Task: estimate the PET-OMAD-S (machine-learned potential) result for PbCd2SeTe2 (Cm).
Answer: lowest optical phonon at the zone centre (negative if imaginary) 25.74 cm⁻¹

Task: estimate the PET-OMat-S (machine-learned potential) result for Zr₃Pd₂Si₃ (#63).
Answer: lowest optical phonon at the zone centre (negative if imaginary) 76.53 cm⁻¹

Task: estimate the HSE06 hybrid DFT result for RhPdAs (P4/nmm).
Answer: lowest optical phonon at the zone centre (negative if imaginary) 56.96 cm⁻¹

Task: estimate the r2SCAN meta-GGA result for Au2GaPb2 (Cmc21).
Answer: lowest optical phonon at the zone centre (negative if imaginary) 16.17 cm⁻¹

Task: estimate the PET-OMat-S (machine-learned potential) result for Fe2RuAl3 (P4/mmm).
Answer: lowest optical phonon at the zone centre (negative if imaginary) 135.2 cm⁻¹

Task: estimate the BEEF-vdW result for In₂Ga₂SSe₅ (#164).
Answer: lowest optical phonon at the zone centre (negative if imaginary) -141.5 cm⁻¹

Q: What does PET-OMat-S (machine-learned potential) give for B₆PN₃Sb₂ (#156)?
A: The lowest optical phonon at the zone centre (negative if imaginary) is 60.94 cm⁻¹.

Q: What does MACE-MPA-0 (machine-learned potential) give for TlInO₂ (#46)?
A: The lowest optical phonon at the zone centre (negative if imaginary) is 42.00 cm⁻¹.

Task: estimate the MACE-MPA-0 (machine-learned potential) result for K₂PdNiH₆ (#164).
Answer: lowest optical phonon at the zone centre (negative if imaginary) 50.96 cm⁻¹

Task: estimate the PET-MAD-S 1.6 (machine-learned potential) result for SbIn3S4Te2 (Cm).
Answer: lowest optical phonon at the zone centre (negative if imaginary) 23.88 cm⁻¹

Task: estimate the DFT (PBEsol) result for Na2HCl (P4/mmm).
Answer: lowest optical phonon at the zone centre (negative if imaginary) -49.42 cm⁻¹, mean electronic relative permittivity 2.828, long-wavelength refractive index (mean over directions) 1.682 and birefringence (extraordinary less ordinary index) -0.013

Q: What does DFT (PBEsol) give for ordered Hf₀.₇₅Zr₀.₂₅O₂ (#115) (-3% biaxial strain parallel to (110), zero out-of-plane strain)?
A: The lowest optical phonon at the zone centre (negative if imaginary) is 64.44 cm⁻¹, the mean electronic relative permittivity is 5.326 and the long-wavelength refractive index (mean over directions) is 2.308.

Task: estimate the MACE-MPA-0 (machine-learned potential) result for TlAlPAs (#8).
Answer: lowest optical phonon at the zone centre (negative if imaginary) 35.13 cm⁻¹

Q: What does DFT (PBEsol) give for Ru₉Pt (#187)?
A: The lowest optical phonon at the zone centre (negative if imaginary) is 51.52 cm⁻¹.

Q: What does rVV10 give for C18H10Cl2O2Te2 (P21/c)?
A: The lowest optical phonon at the zone centre (negative if imaginary) is 16.85 cm⁻¹.

Task: estimate the EAM (force field) result for Ag₃CuAl₆ (#156).
Answer: lowest optical phonon at the zone centre (negative if imaginary) -31.47 cm⁻¹